Calculated properties

chromium gallium carbide (Cr₃GaC) (Cmcm) | PBEsol | bulk modulus B_0: 193 GPa
YAsS (Pnma) | PBEsol | bulk modulus B_0: 91 GPa
intermetallic Cr₂Mn₃Al (P4/mmm) | PBEsol | bulk modulus B_0: 252 GPa
NaHgSe (C2/m) | PBEsol (remark: doubtful: it relaxed to a cell whose proportions differ from the given one's by over 8%) | bulk modulus B_0: 14 GPa
Sc₂Ag₂HfZrS₈ (C2/m) | PET-OMat-S (machine-learned potential) | bulk modulus B_0: 69 GPa
lithium hafnium zirconium nitride (LiHfZrN₃) (C2/m) | PET-OMat-S (machine-learned potential) | bulk modulus B_0: 131 GPa
intermetallic Ti₂Ta₂Zn (Fmmm) | PBEsol | bulk modulus B_0: 141 GPa
potassium magnesium cobalt hydride (K₂MgCoH₆) (P3̄m1) | PBEsol | bulk modulus B_0: 23 GPa